{"compound": "NbAl3 (niobium trialuminide)", "space_group": "I4/mmm, no. 139", "system": "H_i diffusion, tunneling neglected, along the fastest diffusion direction, which lies in the (001) plane", "method": "RPBE + harmonic transition-state theory on rescaled r2SCAN geometries and vibrations", "remark": "not checked against measurements", "log10 of the diffusivity in m²/s (100 °C)": -12.9, "log10 of the diffusivity in m²/s (400 °C)": -9.7, "log10 of the diffusivity in m²/s (800 °C)": -8.3, "activation energy of diffusion (Arrhenius slope at 400 °C) [eV]": 0.51, "log10 of the diffusion prefactor D0 in m²/s (400 °C)": -5.9}